bare ruthenium(0001), reaction Zr(NMe2)4 → C8H23N4Zr* + H* (by C-H scission; Zr(NMe2)4 = tetrakis(dimethylamido)zirconium), 1.01 nm² cell, gas at 10 Pa by transition-state theory on optB88-vdW//r²SCAN+rVV10 (remark: r2SCAN+rVV10 missed its lab check on sticking probabilities; crowded by its periodic images) -> log10 of net reaction events per site per second at 150 °C, disregarding competing reactions 4.2, log10 of net reaction events per site per second at 250 °C, disregarding competing reactions 4.1, log10 of net reaction events per site per second at 350 °C, disregarding competing reactions 4.1, log10 of net reaction events per site per second at 450 °C, disregarding competing reactions 4.1
amorphous InGaZnO4 (cooled at 3 K/ps), O atom (neighbours Ga at 1.82 Å (which has 4 O), Zn at 1.89 Å (3 O), In at 2.23 Å (6 O); 2.67 Å from the defect) at an O vacancy (charge 0; the missing O was bonded to 1 Ga and 2 Zn; nearest metals Zn at 1.5 Å, Ga at 1.7 Å, Zn at 1.9 Å, Zn at 3.2 Å and Zn at 3.5 Å) by DFT-r2SCAN (remark: such values missed their lab check; a learned potential made the glass) -> ¹⁷O quadrupole coupling constant (C_Q) 5.06 MHz, asymmetry parameter η of the electric field gradient tensor 0.54
amorphous Ta₂O₅ surface with 4.7 OH groups per nm², band of the Ta-O stretch of OH bonded to Ta (mixed with the bend of OH bonded to Ta; the lower in wavenumber of 2 such; one mode per cell), 1.3 nm² cell by rev-vdW-DF2 (remark: one small patch, and a learned potential made the glass) -> mean length of the bonds involved in the stretch 1.988 Å
amorphous gallium zinc oxide with an atomic Ga:Zn ratio of 1:2, Ga atom (bonded to 4 O at 1.81 to 1.88 Å) (the lower in coupling of 2 such), defect-free, quenched sample 1 by LAK on r²SCAN geometries (remark: such values missed their lab check; a learned potential made the glass) -> gallium-71 quadrupolar coupling C_Q 11.2 MHz
HfAl₂O₅ (amorphous), reaction Hf-O + H2O → Hf-OH + H-O of one molecule with one Hf-O bond, at one 2.08 Å bond picked as typical, with the attacked Hf bonded to 7 O, and the leaving O to 1 Al and 3 Hf at angles of 100°, 100° and 115° to the bond, in the product by r²SCAN+rVV10 (remark: a learned potential made the glass; other bonds change too; the molecule falls apart with no barrier; the attacked bond doesn't fully break) -> q_Bader(attacked Hf) 2.60 e, QTAIM charge of the leaving O atom -1.44 e, QTAIM charge of the molecule's O atom -1.32 e, Bader charge on the transferred H atom 0.65 e
an adlayer of Al(CH3) on Ni(111), 0.85 nm² cell by rev-vdW-DF2 -> Φ at 9.4 adsorbates per nm² 4.29 eV, mean Bader charge per adsorbate at 9.4 per nm² 1.12 e, Φ at 10.6 adsorbates per nm² 4.38 eV, mean Bader charge per adsorbate at 10.6 per nm² 1.07 e
bare tungsten(110), reaction HfCp(NMe2)3 → C11H22HfN3* + H* (by C-H scission; HfCp(NMe2)3 = (cyclopentadienyl)tris(dimethylamido)hafnium) at a full inhibitor layer of benzaldehyde (bound by benzaldehyde → C7H5O* + ½ H2; 2.0 per nm²), less one molecule per cell,, 1.48 nm² cell, gas at 10 Pa by transition-state theory on r²SCAN+rVV10 (remark: not checked against measurements; an unconfirmed saddle; with estimated vibrations) -> activation energy of the reaction from the adsorbed state, from the local Arrhenius slope at 250 °C 0.57 eV, base-10 logarithm of the Arrhenius A factor for reaction from the adsorbed precursor state in s⁻¹ at 250 °C 13.1, log10 of the surface reaction rate constant relative to the adsorbed state, k in s⁻¹, T = 250 °C 7.6, log10 of the reverse rate constant in s⁻¹ at 250 °C 1.6, log10 of the reactive sticking probability at 250 °C 0.0
interstitial F in a non-crystalline In-Ga-Zn mixed oxide (In:Ga:Zn = 1:1:4 by moles of metal), at a site where it rests at charge -1 as a fluoride ion, with F bonded to Zn at 1.92 Å, In at 2.11 Å, Fermi level at the conduction band minimum, against ½F2 by HISS (remark: a learned potential made the glass; not checked against measurements; one site in one model) -> defect formation energy E^f[X^q] for q = -1 -3.61 eV
one Rh atom on free-standing graphene with a Stone-Wales defect, where it lands by r²SCAN+rVV10 (remark: this method missed its lab check; the atom heals the defect) -> distance of the atom from the monolayer mid-plane 1.80 Å
NiSi(010) (clean surface, Pnma indexing, b = shortest axis), Cl atom (bonded to Si of the surface) of reacted SiCl4 (split into Cl3Si (on Ni and Si) and Cl (on Si)), coverage 0.89 per nm² by RPBE ΔSCF on r²SCAN+rVV10 geometries (remark: its lab check passed, but had no case like this; the thin slab distorts; the surface is metastable, as it has a lower form; other products may be lower) -> Fermi-referenced Cl 2p3/2 XPS binding energy calibrated to a single measured peak 198.60 eV
hcp Zn (space group P6₃/mmc, No. 194) by DFT-PBEsol (remark: not checked against measurements) -> Fermi surface area (both spin channels included) 33.5 Å⁻², ⟨vF⟩ 16.0 ×10⁵ m/s, g(EF), electronic density of states per atom at the Fermi level 0.196 states/(eV atom)
SOCl₂ on a clean silicon (100) surface, p(2×2) reconstruction with asymmetric (buckled) dimers, coverage 0.85 per nm², intact by r²SCAN+rVV10 (remark: at best metastable, as a reacted form is lower in r2SCAN+rVV10; a bond of the surface opens) -> shortest bond from adsorbate Cl to surface Si 2.18 Å, shortest bond from adsorbate O to surface Si 1.75 Å, largest S-Cl bond length change, adsorbed minus free molecule 0.363 Å, largest S-O bond length change, adsorbed minus free molecule 0.179 Å
(110) face of bare molybdenum, ordered monolayer of the carboxylic acid C3H6O2 (R-COOH → RCOO* + ½ H2, R = ethyl), 4.09 molecules per nm², 2 per cell by rev-vdW-DF2 (remark: not checked against measurements; a carboxylate has bent over, and binds through its carbon too) -> average reaction energy per adsorbate (uncoated surface and gas as reference, negative = favourable) -2.39 eV, reaction energy per unit area relative to the uncoated surface and gas-phase molecules (negative = favorable) -9.8 eV/nm²
GaN(0001) surface terminated by OH on three quarters of the top Ga and by H₂O on the remaining quarter, reaction O-H* + SiMe3(NMe2) → O-SiMe3* + HNMe2 (SiMe3(NMe2) = (dimethylamino)trimethylsilane), 1.05 nm² cell by ωB97M-V//r²SCAN+rVV10 (remark: not checked against measurements; the polar slab has an unscreened field; the slab has a lower form) -> energy change of reaction from isolated reactants to adsorbed products -0.97 eV, reaction energy to the fully separated products, referenced to the separated reactants -0.63 eV, byproduct desorption energy, E_des 0.34 eV
gas-phase reaction [AlF3]2 → 2 AlF3 by a collision-limit estimate on PBE0-D3(BJ) (remark: not checked against measurements) -> upper bound on log10(k∞/s⁻¹) at 200 °C -3.7, upper bound on log10(k∞/s⁻¹) at 300 °C 0.1, upper bound on log10(k∞/s⁻¹) at 400 °C 2.8
TiP-type ZrP by r²SCAN+rVV10//rev-vdW-DF2 (remark: not checked against measurements) -> ΔfH at T = 298 K, harmonic, referenced to Zr(s) + black P -1.583 eV atom⁻¹